Calculated properties

- MgGeN<sub>2</sub> (11-20) surface [R-3m, #166], d<sub>slab</sub> = 4.4 Å: DFT-PBE (remark: doubtful: it includes the strain energy of another functional's geometry) surface energy 2.2 J/m^2
- wurtzite InSb (10-10) surface, d<sub>slab</sub> = 4.0 Å: PBEsol+D3(BJ) (remark: doubtful: it includes the strain energy of another functional's geometry) surface energy 0.5 J/m^2
- NbMoN2 [P-6m2], (11-20) surface, 5.8 Å film: DFT-PBE (remark: doubtful: it includes the strain energy of another functional's geometry) surface energy 2.2 J/m^2
- CuPt-ordered AlGaAs<sub>2</sub> (11-20) surface, d<sub>slab</sub> = 8.0 Å: RPBE+D3 (remark: doubtful: it includes the strain energy of another functional's geometry) surface energy 0.8 J/m^2
- CrSi [P213], (001) surface, 4.5 Å film: DFT-PBEsol (remark: doubtful) surface energy 2.1 J/m^2
- Hf4PdCd [C2/m], (100) surface, 11.8 Å film: DFT-PBE surface energy 2.6 J/m^2
- MgScAlO<sub>4</sub> (11-20) surface [R3m, #160], d<sub>slab</sub> = 6.5 Å: DFT-PBE (remark: doubtful: it includes the strain energy of another functional's geometry) surface energy 1.2 J/m^2
- TiIrSi<sub>2</sub> (010) surface [Pmc2<sub>1</sub>, #26], d<sub>slab</sub> = 9.3 Å: DFT-PBEsol surface energy 1.8 J/m^2
- wurtzite CdS [P63mc], (10-10) surface, 7.1 Å film: revPBE+D3(BJ) (remark: doubtful: it includes the strain energy of another functional's geometry) surface energy 0.6 J/m^2
- TiNbO<sub>4</sub> (100) surface [Cmmm, #65], d<sub>slab</sub> = 6.7 Å: optB88-vdW (remark: doubtful: it includes the strain energy of another functional's geometry) surface energy 0.9 J/m^2
- Ga<sub>3</sub>PAsSb (100) surface [Imm2, #44], d<sub>slab</sub> = 10.1 Å: DFT-PBE surface energy 0.5 J/m^2
- SrCaGe (001) surface [Pnma, #62], d<sub>slab</sub> = 18.4 Å: DFT-PBE surface energy 0.6 J/m^2
- NbW<sub>2</sub>Mo<sub>3</sub> (010) surface [Cmm2, #35], d<sub>slab</sub> = 6.8 Å: PET-OMat-S (machine-learned potential) surface energy 2.9 J/m^2
- α-NiS [P63/mmc], (10-10) surface, 11.8 Å film: DFT-PBEsol surface energy 0.6 J/m^2
- CdSb<sub>4</sub> (001) surface [P2<sub>1</sub>/c, #14], d<sub>slab</sub> = 13.6 Å: RPBE (remark: doubtful: it includes the strain energy of another functional's geometry) surface energy 0.3 J/m^2
- Ca<sub>2</sub>Ag<sub>7</sub> (001) surface [Cmcm, #63], d<sub>slab</sub> = 14.3 Å: SCAN (remark: doubtful: it includes the strain energy of another functional's geometry) surface energy 0.9 J/m^2